DFT results

Compound  Symmetry  Functional  Result
Li3SbSe4  I-42m, #121  r2SCAN+rVV10  calculated direct band gap 1.90 eV; calculated SOC-corrected band gap 1.73 eV
RaCaMgP2  Cmc21  HSE06  calculated direct band gap 1.51 eV; calculated SOC-corrected band gap 1.39 eV; calculated Eg^dir (with SOC) 1.52 eV